Computed values

crystal	space group	theory	calculated smallest direct gap [eV]	observed
rocksalt barium monosulfide	No. 225	PBE+D3(BJ)	2.284	smallest direct gap 3.94 eV (NaCl structure, 2 K, at X)